Simulation summary

In$_{3}$Al$_{2}$P$_{2}$Sb$_{3}$ (space group R3m) by SevenNet-0+D3(BJ) (machine-learned potential) -> G$_{VRH}$ 13.31 GPa, VRH Young's modulus 36.81 GPa, elastic stiffness constant C$_{11}$ 72.06 GPa, elastic stiffness constant C$_{12}$ 39.24 GPa, elastic stiffness constant C$_{13}$ 40.48 GPa, elastic stiffness constant C$_{33}$ 89.64 GPa
Ca$_{3}$AlGa$_{2}$Si$_{2}$TaO$_{14}$ (space group C2) by DFT (PBEsol) -> G$_{VRH}$ 38.74 GPa, VRH Young's modulus 103.8 GPa, highest Gamma-point phonon wavenumber of the calculated cell 974.8 cm^-1, mixing energy relative to Ca$_{3}$Ga$_{3}$Si$_{2}$TaO$_{14}$ and Ca$_{3}$Al$_{3}$Si$_{2}$TaO$_{14}$ in the P321 structure 0.383 meV/atom, Hill-averaged Poisson ratio 0.340, polycrystalline longitudinal sound velocity 5.977 km s⁻¹
In$_{2}$BC$_{2}$ (space group I4/mmm) by PET-OMat-S (machine-learned potential) -> G$_{VRH}$ 48.85 GPa, VRH Young's modulus 124.0 GPa, elastic stiffness constant C$_{11}$ 163.9 GPa, elastic stiffness constant C$_{12}$ 31.63 GPa, elastic stiffness constant C$_{13}$ 45.27 GPa, elastic stiffness constant C$_{33}$ 255.1 GPa
InGa$_{2}$NPAs (space group P1) by PET-MAD-S 1.6 (machine-learned potential) -> G$_{VRH}$ 48.91 GPa, VRH Young's modulus 123.6 GPa, highest Gamma-point phonon wavenumber of the calculated cell 554.9 cm^-1, mixing energy relative to Ga$_{3}$NPAs and In$_{3}$NPAs in the Cm structure 42.99 meV/atom, Hill-averaged Poisson ratio 0.264, Vickers hardness H$_{V}$ from an empirical formula 7.386 GPa
CaSiSeO$_{6}$ (space group P312) by DFT (PBEsol) -> G$_{VRH}$ 74.57 GPa, VRH Young's modulus 188.6 GPa, elastic stiffness constant C$_{11}$ 329.9 GPa, elastic stiffness constant C$_{12}$ 117.7 GPa, elastic stiffness constant C$_{13}$ 58.09 GPa
PtBaNa2O4 (space group I-4m2, #119) by hybrid DFT (HSE06) -> G$_{VRH}$ 32.28 GPa, VRH Young's modulus 83.34 GPa, elastic stiffness constant C$_{11}$ 151.5 GPa, elastic stiffness constant C$_{12}$ 68.36 GPa, elastic stiffness constant C$_{13}$ 28.51 GPa, elastic stiffness constant C$_{33}$ 84.99 GPa
Cd2SnSiSb4 (space group I-42m) by MACE-MPA-0 (machine-learned potential) -> G$_{VRH}$ 10.85 GPa, VRH Young's modulus 29.71 GPa, elastic stiffness constant C$_{11}$ 48.12 GPa, elastic stiffness constant C$_{12}$ 30.42 GPa, elastic stiffness constant C$_{13}$ 33.97 GPa, elastic stiffness constant C$_{33}$ 49.03 GPa
Sr$_{3}$NF$_{3}$ (space group Pm$\bar{3}$m) by PET-MAD-S 1.6 (machine-learned potential) -> G$_{VRH}$ 42.67 GPa, VRH Young's modulus 105.2 GPa, elastic stiffness constant C$_{11}$ 142.8 GPa, elastic stiffness constant C$_{12}$ 26.97 GPa, elastic stiffness constant C$_{44}$ 34.71 GPa, Hill-averaged Poisson ratio 0.233
HfRh$_{2}$Ni (space group P4/mmm) by SevenNet-l3i5 (machine-learned potential) -> G$_{VRH}$ 61.12 GPa, VRH Young's modulus 165.5 GPa, elastic stiffness constant C$_{11}$ 254.7 GPa, elastic stiffness constant C$_{12}$ 128.8 GPa, elastic stiffness constant C$_{13}$ 167.7 GPa, elastic stiffness constant C$_{33}$ 282.3 GPa
Ta$_{3}$Mo$_{3}$Ge$_{2}$Si (space group P$\bar{6}$2m) by SevenNet-0 (machine-learned potential) -> G$_{VRH}$ 34.56 GPa, VRH Young's modulus 97.38 GPa, elastic stiffness constant C$_{11}$ 228.1 GPa, elastic stiffness constant C$_{12}$ 162.6 GPa, elastic stiffness constant C$_{13}$ 158.3 GPa, elastic stiffness constant C$_{33}$ 195.6 GPa
Ti$_{2}$Ag$_{2}$C (space group R$\bar{3}$m) by MACE-MPA-0 (machine-learned potential) -> G$_{VRH}$ 42.30 GPa, VRH Young's modulus 111.8 GPa, elastic stiffness constant C$_{11}$ 190.0 GPa, elastic stiffness constant C$_{12}$ 71.77 GPa, elastic stiffness constant C$_{13}$ 70.30 GPa, elastic stiffness constant C$_{33}$ 141.2 GPa
Nb$_{2}$Mo$_{3}$Al (space group R$\bar{3}$m) by PET-OMat-S (machine-learned potential) -> G$_{VRH}$ 84.76 GPa, VRH Young's modulus 222.0 GPa, elastic stiffness constant C$_{11}$ 330.9 GPa, elastic stiffness constant C$_{12}$ 161.6 GPa, elastic stiffness constant C$_{13}$ 113.5 GPa, elastic stiffness constant C$_{33}$ 316.4 GPa
In$_{5}$SnBi$_{2}$SbTe (space group P1) by MACE-MPA-0+D3(BJ) (machine-learned potential) -> G$_{VRH}$ 11.64 GPa, VRH Young's modulus 31.79 GPa, highest Gamma-point phonon wavenumber of the calculated cell 185.9 cm^-1, mixing energy relative to In$_{5}$SnSb$_{3}$Te and In$_{5}$SnBi$_{3}$Te in the P1 structure 0.796 meV/atom, Hill-averaged Poisson ratio 0.365, polycrystalline longitudinal sound velocity 2.970 km s⁻¹
VMnAl$_{2}$ (space group F$\bar{4}$3m) by PET-OMat-S (machine-learned potential) -> G$_{VRH}$ 53.85 GPa, VRH Young's modulus 143.8 GPa, elastic stiffness constant C$_{11}$ 182.5 GPa, elastic stiffness constant C$_{12}$ 126.3 GPa, elastic stiffness constant C$_{44}$ 83.13 GPa, Hill-averaged Poisson ratio 0.335
WNbRuNi (space group Pmmm) by PET-OMat-S (machine-learned potential) -> G$_{VRH}$ 83.32 GPa, VRH Young's modulus 224.1 GPa, Hill-averaged Poisson ratio 0.345, polycrystalline longitudinal sound velocity 5.336 km s⁻¹, transverse acoustic velocity v$_{T}$ in polycrystalline form 2.596 km s⁻¹, elastic Debye temperature θ$_{D}$ 354.8 K
CdGaSbTe (space group R3m) by PET-MAD-S 1.6 (machine-learned potential) -> G$_{VRH}$ 20.73 GPa, VRH Young's modulus 53.27 GPa, elastic stiffness constant C$_{11}$ 70.30 GPa, elastic stiffness constant C$_{12}$ 25.34 GPa, elastic stiffness constant C$_{13}$ 24.07 GPa, elastic stiffness constant C$_{33}$ 85.27 GPa